{"compound": "AuGa₈", "space_group": "#139", "method": "r2SCAN meta-GGA", "bandwidth of hyperbolic dispersion [eV]": 0.00, "average interband dielectric loss factor ε″ over the 800–2500 nm band": 98}
{"compound": "Mg₄Pd₃Zn", "space_group": "#123", "method": "r2SCAN meta-GGA", "bandwidth of hyperbolic dispersion [eV]": 0.00, "average interband dielectric loss factor ε″ over the 800–2500 nm band": 39}